* low-density a-InGaZnO₄ (ρ = 5.24 g/cm³), nearest metal to an H on metal at an O vacancy holding one H (charge +1): HSE06 ΔSCF on r2SCAN geometries (remark: not checked against measurements; a learned potential made the glass; some sites aren't minima in HSE06; some sites include a lasting rearrangement of the glass) site-to-site variation (1σ) in the Ga 2p core-level shift across the 13 sites where the atom in question is Ga 0.25 eV, site-to-site variation (1σ) in the Zn 2p core-level shift across the 7 sites where the atom in question is Zn 0.30 eV